Q: What does harmonic transition-state theory on r2SCAN+rVV10//rev-vdW-DF2 give for the reaction RuO(cymene)* → Ru(cymene)* + O* on Ru(10-15) precovered with 8.9 O per nm² (1.69 nm² cell, cymene: p-cymene) (remark: the same calculation in rev-vdW-DF2 missed its lab check on clean surfaces' barriers; the layer rearranges into a higher form than its reference, and a lower one may exist; the layer has a lower arrangement that the search missed; the search may have missed a lower arrangement of the layer)?
A: The log10 of the forward rate constant in s⁻¹ (200 °C) is 7.7, the log10 of the forward rate constant in s⁻¹ (300 °C) is 8.6 and the log10 of the forward rate constant in s⁻¹ (400 °C) is 9.2.

Task: estimate the harmonic transition-state theory on optB88-vdW//rev-vdW-DF2 result for the reaction Mo(CH2CHCH2)Cp(CO)* → Mo(CH2CHCH2)(CO)* + (Cp)* on Mo(111) (remark: the same calculation in rev-vdW-DF2 missed its lab check on barriers; an adsorbate's ring lies on the surface, and has nearly left its metal; DFT didn't follow the whole path).
Answer: log10 of the forward rate constant in s⁻¹ (200 °C) 9.7, log10 of the forward rate constant in s⁻¹ (300 °C) 10.4 and log10 of the forward rate constant in s⁻¹ (400 °C) 10.9

Q: What does harmonic transition-state theory on r2SCAN+rVV10//rev-vdW-DF2 give for the reaction SiH4* + I* → SiH3* + HI* on Si-terminated TaSi2(10-12) precovered with 6.5 I per nm² (1.53 nm² cell) (remark: the same calculation in rev-vdW-DF2 missed its lab check on clean surfaces' barriers; the surface itself rearranges; an adsorbed state may be short-lived; the barrier may be far too high, as the path may not begin at the reactant's lowest pose; the search may have missed a lower arrangement of the layer)?
A: The log10 of the forward rate constant in s⁻¹ (200 °C, per site at unit coverages) is -3.3, the log10 of the forward rate constant in s⁻¹ (300 °C, per site at unit coverages) is -0.9 and the log10 of the forward rate constant in s⁻¹ (400 °C, per site at unit coverages) is 0.7.

Task: estimate the harmonic transition-state theory on rev-vdW-DF2 result for the surface reaction Si2Cl6(ads) → 2 SiCl3(ads) on Si-terminated C54-TiSi2(111) with 8.8 CH3 per nm² coadsorbed (1.36 nm² cell) (remark: this method missed its lab check on clean surfaces' barriers; the surface itself rearranges; the layer rearranges into a higher form than its reference, and a lower one may exist; may include a further rebuilding of the surface; only an estimate, as no saddle converged; may be too fast, as any rise to the separated fragments isn't counted).
Answer: log10 of the forward rate constant in s⁻¹ (200 °C) -34.3, log10 of the forward rate constant in s⁻¹ (300 °C) -26.3, log10 of the forward rate constant in s⁻¹ (400 °C) -20.7 and log10 of the reaction probability per collision from the gas (300 °C, if the layer doesn't block it) -39.9

Task: estimate the harmonic transition-state theory on rev-vdW-DF2 result for the reaction Ir(MeCp)(cod)* + O* → Ir(cyclo[C(CH2)CHCHCHCH])(cod)* + OH* on Ir(111) precovered with 7.4 O per nm² (1.61 nm² cell, cod: 1,5-cyclooctadiene) (remark: this method missed its lab check on clean surfaces' barriers; includes a transfer of charge that depends on the cell, and is probably overstated; the barrier may be too high, as the path starts above the reactants' lowest state; may be too fast, as any rise to the separated fragments isn't counted).
Answer: log10 of the forward rate constant in s⁻¹ (200 °C, per site at unit coverages) 2.6, log10 of the forward rate constant in s⁻¹ (300 °C, per site at unit coverages) 4.3 and log10 of the forward rate constant in s⁻¹ (400 °C, per site at unit coverages) 5.6

Task: estimate the harmonic transition-state theory on RPBE//rev-vdW-DF2 result for the reaction Ni(dmap)2* → Ni(dmap)* + dmap* on Al/Ni-terminated NiAl(110) precovered with 4.9 C2H5 per nm² (1.64 nm² cell, dmap: 1-dimethylamino-2-propoxide) (remark: the layer rearranges into a higher form than its reference, and a lower one may exist; the saddle is mainly another motion than the bond's breaking; may be too fast, as any rise to the separated fragments isn't counted; DFT didn't follow the whole path; the reactant is unbound in this method, so this means little).
Answer: log10 of the forward rate constant in s⁻¹ (200 °C) -12.9, log10 of the forward rate constant in s⁻¹ (300 °C) -8.5 and log10 of the forward rate constant in s⁻¹ (400 °C) -5.3

Task: estimate the harmonic transition-state theory on optB88-vdW//rev-vdW-DF2 result for the reaction CHCHC* → CHC* + CH* on Al-terminated Ni2Al3(10-11) (remark: the same calculation in rev-vdW-DF2 missed its lab check on barriers; a much lower path may exist).
Answer: log10 of the forward rate constant in s⁻¹ (200 °C) -2.6, log10 of the forward rate constant in s⁻¹ (300 °C) 0.1, log10 of the forward rate constant in s⁻¹ (400 °C) 2.0 and log10 of the backward rate constant in s⁻¹ (300 °C, per site at unit coverages) -3.6

Q: What does harmonic transition-state theory on optB88-vdW//rev-vdW-DF2 give for the loss of one N(CH3)2 ligand from Al(N(CH3)2)3Cl* to form Al(N(CH3)2)2Cl* + N(CH3)2* on the aluminum/ruthenium-terminated RuAl(110) facet (remark: the same calculation in rev-vdW-DF2 missed its lab check on barriers)?
A: The log10 of the forward rate constant in s⁻¹ (200 °C) is 8.1, the log10 of the forward rate constant in s⁻¹ (300 °C) is 8.8, the log10 of the forward rate constant in s⁻¹ (400 °C) is 9.4 and the log10 of the backward rate constant in s⁻¹ (300 °C, per site at unit coverages) is 4.5.

Task: estimate the harmonic transition-state theory on rev-vdW-DF2 result for the reaction Rh(EtCp)(chd)* + O* → Rh(EtCp)* + cyclo[CH(O)CHCH2CH2CHCH]* on Rh(100) (chd: 1,3-cyclohexadiene) (remark: this method missed its lab check on barriers; the path may rise further; only an estimate, as no saddle converged).
Answer: log10 of the forward rate constant in s⁻¹ (200 °C, per site at unit coverages) 6.9, log10 of the forward rate constant in s⁻¹ (300 °C, per site at unit coverages) 7.9, log10 of the forward rate constant in s⁻¹ (400 °C, per site at unit coverages) 8.6 and log10 of the backward rate constant in s⁻¹ (300 °C, per site at unit coverages) -7.8

Q: What does harmonic transition-state theory on rev-vdW-DF2 give for the reaction Al(CH3CH(CH2)CH3)2Br* → Al(CH3CH(CH2)CH3)2* + Br* on Al-terminated D023-ZrAl3(110) (remark: this method missed its lab check on barriers; a lower path, on which other bonds change too, may exist)?
A: The log10 of the forward rate constant in s⁻¹ (200 °C) is 10.6, the log10 of the forward rate constant in s⁻¹ (300 °C) is 10.9, the log10 of the forward rate constant in s⁻¹ (400 °C) is 11.1, the log10 of the backward rate constant in s⁻¹ (300 °C, per site at unit coverages) is 9.0 and the log10 of the reaction probability per collision from the gas (300 °C) is 0.0.

Task: estimate the harmonic transition-state theory on rev-vdW-DF2 result for the reaction AlH3I* + Cu* → AlH2I* + CuH* on Al/Cu-terminated θ-CuAl2(101) (remark: this method missed its lab check on barriers).
Answer: log10 of the forward rate constant in s⁻¹ (200 °C, per site at unit coverages) 9.7, log10 of the forward rate constant in s⁻¹ (300 °C, per site at unit coverages) 10.3, log10 of the forward rate constant in s⁻¹ (400 °C, per site at unit coverages) 10.8 and log10 of the backward rate constant in s⁻¹ (300 °C, per site at unit coverages) 9.7

Task: estimate the harmonic transition-state theory on rev-vdW-DF2 result for *Hf(NH3)I → *Hf(NH3) + *I on the Hf/N-terminated HfN(100) facet (remark: this method missed its lab check on barriers).
Answer: log10 of the forward rate constant in s⁻¹ (200 °C) 7.0, log10 of the forward rate constant in s⁻¹ (300 °C) 8.2 and log10 of the forward rate constant in s⁻¹ (400 °C) 9.0

Task: estimate the harmonic transition-state theory on r2SCAN+rVV10//rev-vdW-DF2 result for the reaction SiCH3* → CH3* + Si* on Ni/Si-terminated NiSi(010) (axes b < a < c) (remark: the same calculation in rev-vdW-DF2 missed its lab check on barriers).
Answer: log10 of the forward rate constant in s⁻¹ (200 °C) 3.6, log10 of the forward rate constant in s⁻¹ (300 °C) 5.1, log10 of the forward rate constant in s⁻¹ (400 °C) 6.1 and log10 of the backward rate constant in s⁻¹ (300 °C, per site at unit coverages) 4.9

Q: What does harmonic transition-state theory on RPBE//rev-vdW-DF2 give for the dissociation of adsorbed Ni(CH2CHCH2)2 into adsorbed Ni(CH2CHCH2)(CH2CCH2) and H on the Cl-covered, Si-terminated NiSi2(111) surface (7.8 Cl nm⁻²) (1.15 nm² cell) (remark: it may split as it lands; the surface itself rearranges; the layer rearranges into a higher form than its reference, and a lower one may exist; may be too fast, as any rise to the separated fragments isn't counted)?
A: The log10 of the forward rate constant in s⁻¹ (200 °C) is -28.4, the log10 of the forward rate constant in s⁻¹ (300 °C) is -21.4 and the log10 of the forward rate constant in s⁻¹ (400 °C) is -16.5.

Task: estimate the harmonic transition-state theory on RPBE//rev-vdW-DF2 result for the dissociation of adsorbed RhCl(CO)2 into adsorbed Rh(CO)2 and adsorbed Cl on the Si-terminated (011) surface of MnP-type RhSi (b < a < c setting) precovered with 7.6 I per nm² (1.58 nm² cell) (remark: the saddle is mainly another motion than the bond's breaking; may be too fast, as any rise to the separated fragments isn't counted).
Answer: log10 of the forward rate constant in s⁻¹ (200 °C) -4.0, log10 of the forward rate constant in s⁻¹ (300 °C) -1.3 and log10 of the forward rate constant in s⁻¹ (400 °C) 0.6

Task: estimate the harmonic transition-state theory on RPBE//rev-vdW-DF2 result for the reaction Co(iPr-dad)2* → Co(iPr-dad)* + iPr-dad* on Si-terminated CoSi2(111) precovered with 6.1 H per nm² (1.49 nm² cell, iPr-dad: 1,4-diisopropyl-1,4-diazabutadiene) (remark: a structure isn't fully relaxed; may be too fast, as any rise to the separated fragments isn't counted; the reactant is unbound in this method, so this means little).
Answer: log10 of the forward rate constant in s⁻¹ (200 °C) -8.3, log10 of the forward rate constant in s⁻¹ (300 °C) -4.7 and log10 of the forward rate constant in s⁻¹ (400 °C) -2.2